Q: What does r2SCAN give for Al1 Co5 Ta2 in C222, no. 21?
A: The net magnetic moment is 0.45 μB/atom.

Task: estimate the r2SCAN result for Li3CoO4 in Cmmm (remark: not the ground state).
Answer: net magnetic moment 0.25 μB/atom